Computed values

1. bare α-MoO3(010), etch step ClF3(g) → ClF2 (on 1 O) + F (on 1 Mo) (ClF3 breaking its Cl-F bond), 1.29 nm² cell: r2SCAN+rVV10 (remark: the slab may be too thin) interatomic F-Cl distance in the activated complex (bond cleaved by the reaction) 2.04 angstrom, ω_imag at the TS, lower bound on its absolute value 22 cm⁻¹